Simulation summary

the reaction IrH(CO)4* → Ir(CO)4* + H* on Ir(111) precovered with 5.8 CO per nm², 1.03 nm² cell
functional: harmonic transition-state theory on r2SCAN+rVV10//rev-vdW-DF2
remark: the same calculation in rev-vdW-DF2 missed its lab check on clean surfaces' barriers; the layer rearranges into a higher form than its reference, and a lower one may exist; only an estimate, as no saddle converged; may be too fast, as any rise to the separated fragments isn't counted
log10(sr) at 300 °C, with sr the reactive sticking coefficient without blocking by the layer: 0.0

dissociation of adsorbed CH3CH(CH3)OH into adsorbed CH3C(CH3)OH and H on Rh(111) at an EtCp precoverage of 1.9 nm⁻², 1.57 nm² of surface per periodic cell
functional: harmonic transition-state theory on RPBE//rev-vdW-DF2
remark: any barrier to entering the layer is left out; may be too fast, as any rise to the separated fragments isn't counted
log10(sr) at 300 °C, with sr the reactive sticking coefficient without blocking by the layer: -11.2

the reaction (CH3)3CNH2* → CH3C(CH2)(CH3)NH2* + H* on Ru(0001) precovered with 2.9 PF3 per nm², 1.02 nm² cell
functional: harmonic transition-state theory on r2SCAN+rVV10//rev-vdW-DF2
remark: the same calculation in rev-vdW-DF2 missed its lab check on clean surfaces' barriers; any barrier to entering the layer is left out; may be too fast, as any rise to the separated fragments isn't counted
log10(sr) at 300 °C, with sr the reactive sticking coefficient without blocking by the layer: 0.0

*NH3 → *NH2 + *H on Mo(321) predosed with chlorine to 7.2 atoms nm⁻², 1.11 nm² of surface per periodic cell
functional: harmonic transition-state theory on RPBE//rev-vdW-DF2
remark: any barrier to entering the layer is left out
log10(sr) at 300 °C, with sr the reactive sticking coefficient without blocking by the layer: -7.7

reaction NiCp(NO)* → Ni(NO)* + (Cp)* on Al/Ni-terminated NiAl(110) precovered with 6.4 CH3 per nm², 0.94 nm² of surface per periodic cell
functional: harmonic transition-state theory on RPBE//rev-vdW-DF2
remark: a lower path may have been missed; only an estimate, as no saddle converged; may be too fast, as any rise to the separated fragments isn't counted
log10(sr) at 300 °C, with sr the reactive sticking coefficient without blocking by the layer: -22.7

TiI4* → TiI3* + I* on Si-terminated C54-TiSi2(111) with preadsorbed CH3 at 8.8 nm⁻², 1.36 nm² of surface per periodic cell
functional: harmonic transition-state theory on RPBE//rev-vdW-DF2
remark: the surface itself rearranges; the layer rearranges into a higher form than its reference, and a lower one may exist; may include a further rebuilding of the surface; may be too fast, as any rise to the separated fragments isn't counted
log10(sr) at 300 °C, with sr the reactive sticking coefficient without blocking by the layer: -26.3